First-principles data

compound; symmetry; system; theory; remark; result
Mg3Si2; P4/mbm, tetragonal; -; PBEsol; -; DOS within ~0.4 eV of EF 0.288 states/eV per atom
Ti3FeCoIr; I4/mmm; -; r2SCAN; doubtful: the reference from which the result counts may be unsound; energy of mixing ΔE_mix (reference states: Ti3FeIr2 and Ti3FeCo2, both in space group P4/mmm) -60.08 meV atom⁻¹
Y2Ru2BSi2; C2/m, monoclinic; Ga substitutional on B (Ga_B), on 1 of 4 sublattice sites; HSE06; -; DOS within ~0.4 eV of EF 0.316 states/eV per atom
Si2GeSn; Imm2; -; r2SCAN+SOC; -; DOS within ~0.4 eV of EF 0.051 states/eV per atom
PuReB2; Pnma; neutral Re-on-Pu antisite, 32-atom cell; LDA; -; "DOS within ~0.4 eV of EF 1.232 states/eV per atom; near-EF spin polarization 9.38 %; total spin magnetic moment of the cell 4.076 Bohr magnetons; maximum atom-resolved spin moment 3.924 Bohr magnetons"
TiWNiCu; P4mm; Zr substituting for Ti, 25% Zr; HSE06; doubtful: the cells may differ in a second way, such as a distortion that only some of them made, so their differences needn't come from the stated change; "DOS within ~0.4 eV of EF 0.503 states/eV per atom; near-EF spin polarization 15.44 %; total spin magnetic moment of the cell 5.013 Bohr magnetons; maximum atom-resolved spin moment 0.812 Bohr magnetons"
Rb3TaS2Se2; Fmm2, orthorhombic; -; MS0; -; enthalpy of formation -1.29 eV/atom
MoRuAl4; Cmmm, orthorhombic; (010) slab, film 12.7 angstroms in thickness; r2SCAN; -; DOS within ~0.2 eV of EF 0.586 states/eV per atom